Simulation summary

monoclinic Zn2Li3SbO6 (C2/m, no. 12), (010) face, 9.2 Å film by DFT (PBE) -> mean nearest-neighbour (NN) spacing 2.017 angstrom, vertical distance between the film's topmost and bottommost nuclei 7.392 angstrom, shortest interatomic distance 1.931 angstrom
hexagonal Mg3SeTe2 (P63mc, no. 186), (10-10) face, 11.7 Å film by DFT (PBE) -> mean nearest-neighbour (NN) spacing 2.664 angstrom, vertical distance between the film's topmost and bottommost nuclei 9.809 angstrom, shortest interatomic distance 2.461 angstrom